Simulation summary

* Lu2HgS4 (Fd-3m): DFT-PBEsol lattice constant a 10.98 Å, density 6.817 g/cm³, mean distance to the nearest neighbour 2.575 Å, mean distance from Hg to its 4 nearest neighbours 2.545 Å
* SnPtSSe3 (P3m1): PBE+D3(BJ) lattice constant a 3.771 Å, lattice constant c 10.66 Å
* ordered Ge0.75Si0.25 (R-3m): DFT-PBE lattice constant a 4.024 Å, lattice constant c 39.36 Å
* GeSe2 (germanium(IV) selenide) (Fdd2), Sb incorporated on the Ge sublattice (site 1 of 2), 8.33% Sb substitution: DFT-PBE lattice constant a 11.80 Å, lattice constant b 24.54 Å, lattice constant c 8.511 Å, mean distance from the doped site to its 4 nearest neighbours 2.702 Å, change in volume per atom 0.467 %
* YSi2NbO8 (I-4), B incorporated on the Si sublattice (site 2 of 2), site fraction 1/4: DFT-PBE lattice constant a 4.723 Å, lattice constant c 10.76 Å, mean distance from the doped site to its 4 nearest neighbours 1.514 Å, change in volume per atom -2.090 %
* Ga2NP (P3m1): DFT-PBEsol lattice constant a 3.503 Å, lattice constant c 5.839 Å, density 4.935 g/cm³, mean distance to the nearest neighbour 2.064 Å, shortest distance between two atoms 1.955 Å
* altaite (lead monotelluride), Ag incorporated on the Pb sublattice, site fraction 1/16: DFT-PBEsol lattice constant a 6.397 Å, mean distance from the doped site to its 6 nearest neighbours 3.071 Å, change in volume per atom -2.244 %
* NaLiNb2O6 (R3), Hg incorporated on the Li sublattice, site fraction 1/4: DFT-PBEsol lattice constant a 5.408 Å, lattice constant c 13.76 Å, mean distance from the doped site to its 6 nearest neighbours 2.496 Å, change in volume per atom 2.456 %
* Pt2Si (diplatinum silicide) (I4/mmm), Au incorporated on the Pt sublattice, site fraction 1/16: DFT-PBEsol lattice constant a 3.910 Å, lattice constant c 6.040 Å, mean distance from the doped site to its 10 nearest neighbours 2.720 Å, change in volume per atom 0.948 %
* CaZn2As2 (P-3m1), Sb incorporated on the Zn sublattice, site fraction 1/12: DFT (r2SCAN) lattice constant a 4.183 Å, lattice constant c 7.137 Å, mean distance from the doped site to its 4 nearest neighbours 2.850 Å, change in volume per atom 3.755 %
* ZrTi3Cr2N6 (P2/m): DFT-PBEsol lattice constant a 5.197 Å, lattice constant b 3.016 Å, lattice constant c 7.242 Å, β of the conventional cell 90.16 °
* ZrPtSe3Te (P3m1), Bi incorporated on the Te sublattice, site fraction 1/4: r2SCAN+D3(BJ) lattice constant a 3.825 Å, lattice constant c 11.63 Å, mean distance from the doped site to its 3 nearest neighbours 2.737 Å, change in volume per atom -0.796 %
* InGaO3 (Cm), Si incorporated on the In sublattice (6-fold site), site fraction 1/6: DFT-PBEsol lattice constant a 12.63 Å, lattice constant b 3.182 Å, lattice constant c 6.097 Å, mean distance from the doped site to its 6 nearest neighbours 1.830 Å, change in volume per atom -1.850 %
* Pt2S2SeTe (P3m1): PBE+D3(BJ) lattice constant a 3.757 Å, lattice constant c 9.518 Å, density 9.432 g/cm³, mean distance to the nearest neighbour 2.497 Å, mean spacing of the layers 9.518 Å
* InF3 (indium trifluoride) (R-3c): DFT (r2SCAN) lattice constant a 5.256 Å, lattice constant c 14.70 Å; vs experimental value: a = 5.419, c = 14.43 Å (VF3 type)
* Al8As7Bi (Pmm2): DFT-PBEsol lattice constant a 4.078 Å, lattice constant b 8.163 Å, lattice constant c 11.50 Å